Crystal, Symmetry, Method, net magnetization [μB/atom]
YCo4Ni, "P-6m2, No. 187", DFT-r2SCAN, 1.1